Computed values

We ran PET-MAD (a learned potential that was trained on r²SCAN), at its own relaxed structure and not DFT's on orthorhombic lead dibromide and found that its ΔH_f is -1.06 eV/atom. Experimentally, it has a formation enthalpy of -278.7 kJ/mol (orthorhombic, 298 K).